When NbMo2CrN4 (P2/m, monoclinic) (+1.5% uniaxial deformation along [100]) is calculated with PBEsol, the near-Fermi-level density of states (DOS, window half-width ≈ 0.2 eV) is 0.522 states/eV per atom, the spin polarization near the Fermi level is -6.35 %, the total energy per atom referenced to zero strain is 2.903 meV per atom and the σ (uniaxial, tension positive) is 6.598 GPa.
When ScCu2 (I4/mmm, tetragonal) is calculated with PW91, the near-Fermi-level density of states (DOS, window half-width ≈ 0.2 eV) is 0.380 states/eV per atom and the average electron speed at the Fermi level is 5.060 10⁵ m/s.
When ordered Cd0.5Zn0.5S (P3m1, trigonal) (-3.6% uniaxial deformation along [0001]) is calculated with PBEsol, the static relative permittivity is 9.3.
We ran GFN1-xTB (tight binding) on Ge3C2 (Imm2, orthorhombic) and found that its atomic volume is 15.0 Å3/atom.
When In2GaP2As (Imm2) is calculated with PBE+D3(BJ), the atomic volume is 24.8 Å3/atom.
When cobalt aluminide (P213, cubic) is calculated with SCAN, the near-Fermi-level density of states (DOS, window half-width ≈ 0.2 eV) is 0.765 states/eV per atom, the spin polarization near the Fermi level is -18.47 % and the maximum local spin moment is 0.576 μ_B.
We ran AM05 on NiAg2Zn (P4/mmm) and found that its near-Fermi-level density of states (DOS, window half-width ≈ 0.2 eV) is 0.286 states/eV per atom and its average electron speed at the Fermi level is 6.437 10⁵ m/s.
When NiCu9 (P-6m2, hexagonal) is calculated with LAK (remark: doubtful: it includes the strain energy of another functional's geometry), the E_form is 0.04 eV per atom.